Calculated properties

HSE06 on r²SCAN geometries gives an O atom (bonded to 2 In and 1 Ga; 3.69 Å from the defect) at interstitial H (charge -1; as a hydroxyl; nearest metals Ga at 2.5 Å, Zn at 2.6 Å, Zn at 2.7 Å, In at 2.7 Å and Zn at 2.8 Å) in amorphous InGaZnO4 (cooled at 270 K/ps) (remark: such values missed their lab check; a learned potential made the glass; it may ionize in a larger cell; metals trap two of the electrons, and in HSE06 such forms are almost never as stable as charge +1; includes a lasting rearrangement of the glass) a quadrupole coupling C_Q of ¹⁷O of 4.15 MHz.